{"compound": "AlN(10-10)-supported Ta_4 cluster (bare support)", "system": "lowest form found, unreacted with the surface", "method": "r2SCAN+rVV10", "remark": "this method missed its lab check; rests on an intact structure that is metastable against reacting with the surface; the program warned about an electronic state; the flat form isn't level", "ΔE of fission into supported clusters of size 2 and 2 [eV]": 3.66}
{"compound": "a 4-atom Fe cluster on monolayer WSe2", "system": "lowest form found, unreacted with the surface", "method": "GGA-PBEsol", "remark": "the same calculation in r2SCAN+rVV10 missed its lab check; rests on an intact structure that is metastable against reacting with the surface", "ΔE of fission into supported clusters of size 2 and 2 [eV]": 3.21}